At the PBEsol level, intermetallic IrAl3 (P63/mmc, hexagonal) shows a density of states within about 0.2 eV of the Fermi energy of 0.239 states/eV per atom.